| Crystal | Symmetry | System | Functional | Density of states within about 0.2 eV of the Fermi level [states/eV per atom] |
|---|---|---|---|---|
| PtCu6 | R-3m | -3% biaxial strain in the (0001) plane, other dimensions held | optB88-vdW | 0.303 |